DFT-r2SCAN run on CuRhZn2 [Fm-3m] finished: atomic volume = 12.9 Å3/atom
DFT-r2SCAN run on Co3RuY2 [R-3m] finished: crystallographic density Dx = 7.76 g/cm3, energy above the convex hull of competing phases = 22 meV per atom, atomisation energy per atom = 4.96 eV/atom, electronic density of states at the Fermi level N(EF) = 0.51 per eV per atom
DFT-r2SCAN run on BaSrZrO4 [P-421m] finished: atomic volume = 16.2 Å3/atom
DFT-r2SCAN run on IrLaO5Y [P4/m] finished: E_form = -2.68 eV/atom
r²SCAN+rVV10 run on Ir2Te6W [P2_1/m] finished: atomic volume = 25.2 Å3/atom
r²SCAN+rVV10 run on Co3In2P4 [Pm] (remark: the magnetic order is undecided) finished: maximum local magnetic moment = 0.32 μ_B, magnetic polarization J = 0.04 T, absolute spin polarisation at the Fermi level = 15 %
r²SCAN+rVV10 run on Al3NTe3 [Imm2] finished: atomic volume = 25.1 Å3/atom
r²SCAN+rVV10 run on CaO12Sn3Ta2 [P2/c] finished: atomic volume = 12.1 Å3/atom